Relaxed structures from a DFT study of vanadium (V, which isn't a vacancy) on Si's site in Si2N2O (Cmc21)

They can include metastable forms and reference structures, such as a clean host or a free molecule. Learned potentials proposed many of the starting structures, and made any amorphous part.

A periodic cell (N64O32Si63V, charge -1, net moment 2 μB), relaxed in DD-r2SCAN (31.1% exact exchange):
160
Lattice="-4.4162 -8.2106 -9.6588 4.4162 8.2106 -9.6588 13.2486 2.7369 0" pbc="T T T"
N 6.364 2.061 -17.652
N 11.308 2.064 -17.651
N 1.917 -0.675 -17.644
O 8.844 1.123 -17.17
O 13.243 3.881 -17.114
Si 1.558 0.826 -16.884
Si 7.285 0.818 -16.91
Si 10.405 0.811 -16.909
Si 11.675 3.563 -16.883
N 10.778 0.651 -15.258
N 2.47 -2.056 -15.232
N 1.968 0.688 -15.229
N 6.945 0.689 -15.238
N 2.503 3.408 -15.23
N 6.337 3.433 -15.238
N 11.286 3.418 -15.228
O 8.801 4.349 -14.891
O 0.003 -1.101 -14.775
O 4.47 1.578 -14.831
O 8.835 -1.162 -14.738
Si 1.557 -0.806 -14.482
Si 7.281 -0.821 -14.487
Si 10.397 -0.835 -14.483
Si 2.929 1.909 -14.5
Si 6.01 1.921 -14.504
Si 11.674 1.902 -14.478
Si 7.275 4.67 -14.514
Si 10.341 4.675 -14.515
N 10.547 4.895 -12.88
N 2.471 -3.413 -12.821
N 6.345 -3.415 -12.824
N 1.961 -0.67 -12.827
N 6.897 -0.672 -12.826
N 10.728 -0.73 -12.811
N 11.345 1.95 -12.849
N 2.74 2.044 -12.812
N 6.357 2.07 -12.832
N 6.976 4.809 -12.832
N 15.208 7.509 -12.814
O 13.511 4.144 -12.453
O -0.01 -4.351 -12.311
O 4.419 -1.605 -12.311
O 8.84 1.123 -12.299
O 4.486 3.993 -12.284
O 8.777 6.804 -12.213
Si -1.575 -4.671 -12.069
Si 1.555 -4.651 -12.071
Si 2.854 -1.914 -12.074
Si 5.982 -1.911 -12.076
Si 7.281 0.828 -12.076
Si 10.418 0.807 -12.071
Si 1.703 0.872 -12.101
Si 2.942 3.574 -12.07
Si 6.033 3.585 -12.078
V 11.803 3.679 -12.086
Si 7.252 6.328 -12.062
Si 10.323 6.342 -12.075
N -1.934 -4.815 -10.402
N 1.928 -4.798 -10.407
N 6.878 -4.799 -10.414
N 2.479 -2.06 -10.412
N 6.349 -2.059 -10.413
N 1.987 0.672 -10.419
N 6.904 0.676 -10.415
N 10.773 0.655 -10.392
N 2.517 3.414 -10.415
N 6.385 3.41 -10.413
N 6.846 6.144 -10.408
N 10.77 6.149 -10.415
N 11.328 8.889 -10.408
N 15.183 8.882 -10.409
N 11.301 3.401 -10.248
O 0.005 -6.626 -9.884
O 4.408 -3.872 -9.896
O 8.832 -1.16 -9.891
O 0.001 -1.143 -9.895
O 4.441 1.609 -9.876
O 8.821 4.391 -9.88
O 4.397 7.088 -9.893
O 13.257 7.062 -9.891
Si -1.561 -6.311 -9.652
Si 1.569 -6.303 -9.656
Si 2.844 -3.557 -9.659
Si 5.972 -3.558 -9.66
Si 1.559 -0.815 -9.672
Si 7.273 -0.824 -9.665
Si 10.396 -0.835 -9.652
Si 2.875 1.912 -9.653
Si 6.004 1.918 -9.658
Si 11.688 7.375 -9.663
Si 14.823 7.373 -9.667
Si 16.084 10.129 -9.654
Si 11.677 1.906 -9.626
Si 10.396 4.648 -9.633
Si 7.264 4.664 -9.65
Si 5.959 7.389 -9.648
N -1.936 -6.162 -7.99
N 2.469 -3.408 -7.998
N 6.352 -3.411 -8.003
N 1.924 -0.669 -8.003
N 6.89 -0.667 -8.009
N 10.755 -0.701 -7.981
N 2.478 2.057 -7.995
N 6.373 2.067 -7.994
N 6.889 4.806 -7.986
N 10.731 4.802 -7.952
N 11.31 7.531 -7.995
N 15.197 7.524 -8.005
N 11.348 2.015 -7.937
O -0.003 -4.347 -7.497
O 4.406 -1.593 -7.508
O 8.841 1.126 -7.482
O 4.42 3.86 -7.482
O 13.235 3.891 -7.47
O 8.818 6.641 -7.467
Si 2.843 -1.903 -7.254
Si 5.973 -1.905 -7.263
Si -1.563 -4.662 -7.241
Si 1.561 -4.649 -7.246
Si 1.548 0.827 -7.247
Si 7.277 0.822 -7.243
Si 10.399 0.801 -7.223
Si 2.855 3.554 -7.241
Si 5.984 3.56 -7.239
Si 11.67 3.554 -7.243
Si 7.258 6.306 -7.233
Si 10.38 6.307 -7.23
N 2.464 -2.041 -5.59
N 6.348 -2.042 -5.616
N 1.925 0.679 -5.582
N 6.91 0.68 -5.58
N 10.747 0.661 -5.555
N 2.487 3.403 -5.577
N 6.347 3.414 -5.575
N 11.299 3.416 -5.571
N 10.752 6.168 -5.565
O -0.021 -1.138 -5.093
O 4.421 1.587 -5.066
O 8.823 4.344 -5.062
O 8.831 -1.157 -5.047
Si 1.536 -0.819 -4.836
Si 7.263 -0.833 -4.826
Si 10.396 -0.848 -4.812
Si 2.856 1.902 -4.827
Si 5.985 1.908 -4.827
Si 11.668 1.91 -4.831
Si 7.259 4.657 -4.826
Si 10.387 4.657 -4.829
N 1.873 -0.689 -3.167
N 6.877 -0.659 -3.17
N 2.489 2.032 -3.162
N 6.361 2.066 -3.164
N 11.317 2.052 -3.162
O 8.843 1.12 -2.661
O 13.236 3.895 -2.639
Si 1.547 0.817 -2.411
Si 7.274 0.823 -2.417
Si 10.405 0.805 -2.415
Si 11.675 3.558 -2.415
N 1.931 0.67 -0.749

A periodic cell (N64O32Si63V, charge +1), relaxed in r2SCAN:
160
Lattice="-4.4423 -8.2515 -9.7119 4.4423 8.2515 -9.7119 13.327 2.7505 0" pbc="T T T"
N 1.933 -0.682 -17.743
N 6.378 2.066 -17.747
N 11.388 2.069 -17.745
O 8.883 1.164 -17.255
O 13.327 3.919 -17.238
Si 1.571 0.831 -16.99
Si 7.315 0.832 -16.994
Si 10.45 0.827 -17.006
Si 11.758 3.587 -17.009
N 2.498 -2.069 -15.32
N 1.937 0.687 -15.312
N 6.959 0.686 -15.318
N 10.819 0.68 -15.325
N 2.51 3.434 -15.317
N 6.368 3.437 -15.321
N 11.385 3.442 -15.323
O -0.001 -1.154 -14.773
O 8.888 -1.166 -14.814
O 4.453 1.574 -14.848
O 8.865 4.328 -14.845
Si 1.583 -0.826 -14.562
Si 7.318 -0.828 -14.563
Si 10.456 -0.838 -14.569
Si 2.892 1.923 -14.577
Si 6.015 1.92 -14.573
Si 11.754 1.918 -14.607
Si 7.296 4.677 -14.573
Si 10.421 4.686 -14.628
N 2.506 -3.439 -12.891
N 6.379 -3.436 -12.89
N 1.965 -0.687 -12.89
N 6.951 -0.683 -12.89
N 10.823 -0.695 -12.888
N 11.353 2.048 -12.906
N 2.572 2.071 -12.892
N 6.374 2.07 -12.896
N 6.962 4.818 -12.892
N 10.755 4.866 -12.929
N 15.264 7.561 -12.886
O 0.001 -4.336 -12.389
O 4.449 -1.59 -12.387
O 8.88 1.17 -12.385
O 13.416 3.944 -12.41
O 4.458 3.95 -12.386
O 8.86 6.7 -12.365
Si -1.563 -4.687 -12.133
Si 1.571 -4.675 -12.137
Si 2.886 -1.937 -12.135
Si 6.018 -1.924 -12.138
Si 1.679 0.826 -12.137
Si 7.3 0.831 -12.14
Si 10.422 0.781 -12.117
Si 2.896 3.594 -12.134
Si 6.02 3.584 -12.14
V 11.746 3.609 -12.126
Si 7.288 6.336 -12.136
Si 10.422 6.391 -12.126
N -1.934 -4.825 -10.459
N 1.937 -4.823 -10.462
N 6.944 -4.819 -10.462
N 2.503 -2.074 -10.463
N 6.382 -2.067 -10.463
N 1.969 0.682 -10.46
N 6.95 0.685 -10.465
N 10.828 0.668 -10.455
N 2.516 3.434 -10.463
N 6.383 3.431 -10.467
N 6.93 6.184 -10.462
N 10.833 6.178 -10.468
N 11.391 8.929 -10.465
N 15.26 8.933 -10.461
N 11.347 3.415 -10.41
O 0.001 -6.675 -9.963
O 4.44 -3.915 -9.964
O 8.885 -1.163 -9.97
O 0.006 -1.13 -9.982
O 4.452 1.588 -9.957
O 8.87 4.346 -9.968
O 4.436 7.088 -9.958
O 13.332 7.074 -9.963
Si -1.567 -6.34 -9.707
Si 1.569 -6.334 -9.709
Si 2.872 -3.587 -9.707
Si 6.009 -3.58 -9.715
Si 10.451 -0.852 -9.697
Si 1.588 -0.828 -9.711
Si 7.314 -0.828 -9.716
Si 2.889 1.929 -9.699
Si 6.019 1.922 -9.708
Si 11.77 1.869 -9.671
Si 7.292 4.676 -9.708
Si 10.411 4.708 -9.673
Si 6.002 7.425 -9.705
Si 11.77 7.427 -9.704
Si 14.902 7.418 -9.711
Si 16.195 10.172 -9.711
N -1.935 -6.186 -8.032
N 2.504 -3.434 -8.034
N 6.376 -3.429 -8.039
N 1.931 -0.683 -8.036
N 6.95 -0.676 -8.042
N 10.817 -0.688 -8.028
N 2.504 2.069 -8.032
N 6.384 2.072 -8.035
N 11.397 2.053 -8.016
N 6.944 4.82 -8.034
N 10.817 4.821 -8.021
N 11.39 7.568 -8.033
N 15.264 7.566 -8.035
O -0.002 -4.333 -7.543
O 4.437 -1.581 -7.543
O 8.885 1.168 -7.538
O 4.442 3.915 -7.536
O 13.322 3.914 -7.546
O 8.883 6.663 -7.535
Si -1.567 -4.675 -7.28
Si 1.566 -4.671 -7.286
Si 2.869 -1.92 -7.284
Si 6.008 -1.908 -7.302
Si 1.566 0.832 -7.283
Si 7.315 0.835 -7.285
Si 10.445 0.819 -7.267
Si 2.874 3.581 -7.28
Si 6.01 3.581 -7.28
Si 11.758 3.578 -7.27
Si 7.311 6.332 -7.282
Si 10.452 6.342 -7.267
N 2.501 -2.061 -5.609
N 6.374 -2.055 -5.624
N 1.929 0.686 -5.608
N 6.951 0.687 -5.61
N 10.812 0.679 -5.597
N 2.511 3.434 -5.604
N 6.376 3.434 -5.606
N 11.385 3.432 -5.603
N 10.823 6.187 -5.6
O -0.008 -1.166 -5.119
O 8.882 -1.177 -5.098
O 4.442 1.58 -5.107
O 8.883 4.342 -5.111
Si 1.559 -0.826 -4.858
Si 7.315 -0.824 -4.863
Si 2.874 1.916 -4.854
Si 6.011 1.921 -4.855
Si 11.753 1.918 -4.85
Si 7.313 4.669 -4.855
Si 10.454 -0.836 -4.847
Si 10.451 4.672 -4.85
N 1.917 -0.684 -3.181
N 6.945 -0.678 -3.184
N 2.507 2.06 -3.178
N 6.378 2.065 -3.179
N 11.393 2.064 -3.175
O 8.888 1.16 -2.683
O 13.323 3.924 -2.675
Si 1.562 0.83 -2.424
Si 7.321 0.838 -2.426
Si 10.458 0.827 -2.425
Si 11.756 3.579 -2.425
N 1.934 0.681 -0.75

A periodic cell (N64O32Si63V, net moment 1 μB), relaxed in r2SCAN:
160
Lattice="-4.4423 -8.2515 -9.7119 4.4423 8.2515 -9.7119 13.327 2.7505 0" pbc="T T T"
N 1.934 -0.674 -17.746
N 6.398 2.072 -17.747
N 11.387 2.071 -17.749
O 8.889 1.159 -17.24
O 13.323 3.922 -17.24
Si 1.566 0.837 -16.994
Si 7.32 0.829 -16.991
Si 10.458 0.829 -16.992
Si 11.752 3.585 -16.996
N 2.5 -2.061 -15.316
N 1.935 0.686 -15.319
N 6.947 0.682 -15.317
N 10.822 0.681 -15.317
N 2.502 3.43 -15.314
N 6.383 3.436 -15.317
N 11.38 3.436 -15.32
O -0.008 -1.157 -14.829
O 8.886 -1.163 -14.806
O 4.442 1.589 -14.816
O 8.879 4.334 -14.811
Si 1.56 -0.826 -14.567
Si 7.315 -0.832 -14.564
Si 10.457 -0.832 -14.561
Si 2.871 1.918 -14.563
Si 6.013 1.924 -14.568
Si 11.751 1.924 -14.567
Si 7.311 4.676 -14.561
Si 10.448 4.669 -14.556
N 2.519 -3.441 -12.888
N 6.367 -3.447 -12.921
N 1.909 -0.688 -12.888
N 6.939 -0.689 -12.886
N 10.831 -0.691 -12.885
N 2.501 2.062 -12.889
N 6.387 2.08 -12.899
N 11.387 2.066 -12.891
N 6.941 4.827 -12.887
N 10.812 4.814 -12.882
N 15.262 7.565 -12.893
O 0.018 -4.332 -12.475
O 4.414 -1.567 -12.474
O 8.889 1.145 -12.383
O 4.438 3.909 -12.395
O 13.319 3.923 -12.384
O 8.883 6.67 -12.39
Si -1.534 -4.676 -12.155
Si 5.967 -1.938 -12.186
Si 1.571 -4.674 -12.146
Si 2.861 -1.921 -12.15
Si 1.56 0.829 -12.137
Si 7.31 0.837 -12.146
Si 10.462 0.82 -12.136
Si 2.868 3.577 -12.14
Si 6.009 3.587 -12.136
Si 11.751 3.58 -12.136
Si 7.312 6.341 -12.136
Si 10.452 6.333 -12.136
N -1.788 -4.815 -10.462
N 1.882 -4.815 -10.46
N 6.924 -4.825 -10.471
N 2.522 -2.07 -10.466
N 6.225 -2.136 -10.515
N 1.939 0.683 -10.465
N 6.921 0.736 -10.479
N 10.847 0.676 -10.464
N 2.501 3.434 -10.466
N 11.384 3.433 -10.462
N 6.36 3.461 -10.455
N 6.949 6.201 -10.46
N 10.82 6.188 -10.461
N 11.415 8.94 -10.461
N 15.266 8.931 -10.466
O 9.053 -1.347 -9.969
O 0.011 -1.162 -9.966
O 8.878 4.345 -9.961
O 4.441 7.102 -9.965
O 13.33 7.078 -9.957
O 0.022 -6.754 -9.928
O 4.389 -4.026 -9.915
O 4.433 1.597 -9.945
Si -1.534 -6.347 -9.706
Si 1.576 -6.344 -9.706
Si 2.839 -3.594 -9.706
Si 5.947 -3.623 -9.711
V 7.365 -0.904 -9.733
Si 10.575 -0.853 -9.714
Si 1.581 -0.83 -9.712
Si 2.862 1.925 -9.708
Si 5.995 1.949 -9.698
Si 11.769 1.925 -9.712
Si 7.309 4.688 -9.706
Si 10.449 4.674 -9.711
Si 6.01 7.436 -9.71
Si 11.762 7.422 -9.71
Si 14.898 7.422 -9.71
Si 16.195 10.173 -9.713
N -1.936 -6.182 -8.037
N 2.482 -3.422 -8.033
N 6.376 -3.428 -8.045
N 1.941 -0.677 -8.036
N 10.872 -0.673 -8.034
N 2.498 2.073 -8.034
N 6.386 2.083 -8.026
N 11.398 2.07 -8.04
N 6.943 4.83 -8.03
N 10.819 4.82 -8.037
N 11.39 7.571 -8.037
N 15.268 7.571 -8.036
N 6.954 -0.67 -7.946
O 0.008 -4.358 -7.523
O 4.438 -1.592 -7.531
O 8.898 1.164 -7.536
O 4.44 3.917 -7.532
O 13.327 3.919 -7.537
O 8.883 6.672 -7.531
Si -1.559 -4.679 -7.271
Si 1.577 -4.674 -7.277
Si 2.867 -1.918 -7.279
Si 6.005 -1.927 -7.264
Si 1.569 0.833 -7.283
Si 10.47 0.83 -7.286
Si 7.326 0.857 -7.257
Si 2.871 3.582 -7.281
Si 6.01 3.592 -7.273
Si 11.758 3.582 -7.29
Si 7.312 6.341 -7.279
Si 10.453 6.335 -7.286
N 2.505 -2.064 -5.603
N 6.368 -2.069 -5.589
N 1.937 0.685 -5.608
N 6.966 0.707 -5.58
N 10.825 0.68 -5.609
N 2.504 3.433 -5.607
N 6.372 3.442 -5.599
N 11.388 3.426 -5.619
N 10.826 6.184 -5.613
O 0.001 -1.162 -5.111
O 8.881 -1.165 -5.11
O 4.444 1.586 -5.102
O 8.88 4.34 -5.135
Si 1.569 -0.826 -4.852
Si 7.312 -0.825 -4.852
Si 10.451 -0.831 -4.856
Si 2.873 1.92 -4.856
Si 11.758 1.918 -4.858
Si 7.316 4.677 -4.856
Si 10.452 4.664 -4.879
Si 6.012 1.93 -4.842
N 1.931 -0.676 -3.177
N 6.951 -0.686 -3.175
N 2.505 2.067 -3.181
N 6.383 2.064 -3.169
N 11.395 2.064 -3.184
O 8.891 1.164 -2.688
O 13.318 3.922 -2.671
Si 1.563 0.838 -2.424
Si 7.324 0.827 -2.426
Si 10.459 0.827 -2.43
Si 11.745 3.581 -2.432
N 1.934 0.699 -0.75

A periodic cell (N64O32Si63V, charge -1, net moment 2 μB), relaxed in r2SCAN:
160
Lattice="-4.4423 -8.2515 -9.7119 4.4423 8.2515 -9.7119 13.327 2.7505 0" pbc="T T T"
N 1.921 -0.681 -17.739
N 6.394 2.07 -17.746
N 11.383 2.072 -17.746
O 8.896 1.148 -17.272
O 13.322 3.917 -17.217
Si 1.566 0.831 -16.976
Si 7.33 0.825 -17.001
Si 10.465 0.817 -16.999
Si 11.746 3.582 -16.976
N 2.492 -2.063 -15.312
N 1.972 0.693 -15.31
N 6.992 0.694 -15.319
N 10.835 0.658 -15.338
N 2.525 3.428 -15.311
N 11.36 3.436 -15.309
N 6.366 3.452 -15.319
O 8.854 4.351 -14.975
O 0.003 -1.123 -14.863
O 4.495 1.568 -14.917
O 8.887 -1.184 -14.828
Si 1.564 -0.812 -14.561
Si 7.325 -0.826 -14.566
Si 10.456 -0.839 -14.562
Si 2.946 1.917 -14.578
Si 6.042 1.928 -14.581
Si 11.745 1.913 -14.554
Si 7.32 4.69 -14.591
Si 10.402 4.694 -14.591
N 2.492 -3.431 -12.889
N 6.375 -3.434 -12.892
N 1.962 -0.674 -12.893
N 6.945 -0.678 -12.894
N 10.784 -0.734 -12.879
N 11.419 1.96 -12.912
N 2.756 2.052 -12.879
N 6.387 2.079 -12.9
N 7.022 4.831 -12.899
N 10.605 4.913 -12.945
N 15.29 7.545 -12.881
O 13.583 4.185 -12.524
O -0.01 -4.354 -12.388
O 4.444 -1.594 -12.389
O 8.892 1.147 -12.375
O 4.51 4.027 -12.361
O 8.831 6.851 -12.292
Si 1.704 0.879 -12.165
V 11.874 3.7 -12.154
Si -1.583 -4.691 -12.135
Si 1.562 -4.672 -12.136
Si 2.872 -1.921 -12.139
Si 6.015 -1.919 -12.142
Si 7.326 0.834 -12.141
Si 10.477 0.814 -12.135
Si 2.958 3.593 -12.136
Si 6.065 3.604 -12.143
Si 7.299 6.36 -12.127
Si 10.385 6.373 -12.139
N -1.939 -4.836 -10.456
N 1.932 -4.819 -10.462
N 6.928 -4.821 -10.468
N 2.503 -2.068 -10.466
N 6.379 -2.067 -10.467
N 1.988 0.678 -10.472
N 6.952 0.681 -10.469
N 2.538 3.433 -10.468
N 6.413 3.429 -10.467
N 6.898 6.177 -10.462
N 10.826 6.183 -10.468
N 11.402 8.936 -10.462
N 15.266 8.928 -10.464
N 10.828 0.66 -10.446
N 11.38 3.419 -10.306
O 4.435 -3.91 -9.959
O 0.003 -1.17 -9.957
O 8.884 -1.183 -9.954
O 4.425 7.104 -9.957
O 13.336 7.081 -9.955
O 0.005 -6.676 -9.947
O 4.466 1.598 -9.939
O 8.875 4.391 -9.947
Si -1.569 -6.343 -9.705
Si 1.576 -6.336 -9.708
Si 2.863 -3.576 -9.711
Si 6.006 -3.578 -9.712
Si 1.566 -0.822 -9.723
Si 7.318 -0.83 -9.717
Si 10.455 -0.841 -9.703
Si 2.892 1.92 -9.704
Si 6.037 1.926 -9.71
Si 11.75 1.913 -9.68
Si 7.311 4.685 -9.702
Si 10.459 4.668 -9.689
Si 5.994 7.423 -9.7
Si 11.759 7.411 -9.715
Si 14.909 7.409 -9.719
Si 16.183 10.177 -9.707
N -1.94 -6.195 -8.031
N 2.491 -3.426 -8.039
N 6.383 -3.43 -8.044
N 1.929 -0.674 -8.043
N 6.939 -0.673 -8.049
N 10.811 -0.706 -8.021
N 11.423 2.023 -7.979
N 2.501 2.066 -8.035
N 6.402 2.075 -8.035
N 6.939 4.827 -8.027
N 10.788 4.823 -7.996
N 11.386 7.566 -8.036
N 15.279 7.56 -8.046
O 4.434 -1.585 -7.557
O -0.003 -4.35 -7.547
O 8.893 1.151 -7.531
O 4.446 3.899 -7.532
O 13.314 3.928 -7.52
O 8.872 6.691 -7.517
Si -1.571 -4.683 -7.28
Si 1.568 -4.671 -7.285
Si 2.863 -1.91 -7.292
Si 6.008 -1.913 -7.301
Si 1.556 0.833 -7.285
Si 7.322 0.828 -7.282
Si 10.459 0.808 -7.262
Si 2.874 3.574 -7.279
Si 6.018 3.58 -7.278
Si 11.741 3.573 -7.283
Si 7.305 6.339 -7.272
Si 10.441 6.338 -7.27
N 6.378 -2.052 -5.642
N 2.488 -2.049 -5.616
N 1.929 0.684 -5.609
N 6.958 0.685 -5.608
N 10.804 0.667 -5.583
N 2.51 3.423 -5.605
N 6.378 3.433 -5.603
N 11.375 3.434 -5.6
N 10.81 6.2 -5.593
O -0.02 -1.162 -5.129
O 8.884 -1.179 -5.084
O 4.447 1.578 -5.102
O 8.875 4.348 -5.098
Si 1.545 -0.825 -4.861
Si 7.308 -0.839 -4.852
Si 2.875 1.91 -4.853
Si 6.019 1.916 -4.852
Si 11.74 1.918 -4.857
Si 7.304 4.678 -4.851
Si 10.448 4.679 -4.855
Si 10.456 -0.852 -4.838
N 1.879 -0.695 -3.181
N 6.927 -0.666 -3.184
N 2.511 2.041 -3.176
N 6.391 2.074 -3.179
N 11.392 2.06 -3.177
O 8.895 1.144 -2.684
O 13.315 3.931 -2.663
Si 1.555 0.823 -2.424
Si 7.319 0.828 -2.429
Si 10.465 0.812 -2.428
Si 11.747 3.578 -2.427
N 1.935 0.675 -0.75
